Computed values

ordered Hf₀.₅Zr₀.₅O₂ [#7], Ga at the Hf position, polar orthorhombic phase, Hf and Zr in alternate (001) planes, charge 0, spin 1/2, about C1 symmetry, nucleus: Hf with 7 O at 2.02 to 2.36 Å, 2.36 Å from the atom with the most spin | HSE (remark: a lower, rearranged state exists; the isotropic part lacks core polarization) | ¹⁷⁷Hf principal hyperfine coupling constant (smallest in magnitude) -11.6 MHz | intermediate-magnitude principal value of the ¹⁷⁷Hf hyperfine tensor -12.3 MHz | principal component of A(¹⁷⁷Hf) with the largest absolute value -13.4 MHz
o-hafnium(IV) oxide [#29], C at the O position, charge +3, spin 1/2, on the O site with 4 Hf at a mean 2.18 Å, about C1 symmetry, nucleus: Hf with 7 O at 2.03 to 2.28 Å, 4.77 Å from the atom with the most spin | HSE (remark: the electron may be partly the host's own; the isotropic part lacks core polarization) | ¹⁷⁷Hf principal hyperfine coupling constant (smallest in magnitude) 11.1 MHz | intermediate-magnitude principal value of the ¹⁷⁷Hf hyperfine tensor 11.4 MHz | principal component of A(¹⁷⁷Hf) with the largest absolute value 13.2 MHz
HfSiO4 [I41/amd], P on Si's site, charge -2, spin 1/2, about C1 symmetry, nucleus: Hf with 8 O at 2.03 to 2.29 Å, 3.47 Å from the atom with the most spin | HSE (remark: this charge is never the stable one; the isotropic part lacks core polarization) | ¹⁷⁷Hf principal hyperfine coupling constant (smallest in magnitude) -4.30 MHz | intermediate-magnitude principal value of the ¹⁷⁷Hf hyperfine tensor -4.57 MHz | principal component of A(¹⁷⁷Hf) with the largest absolute value -5.07 MHz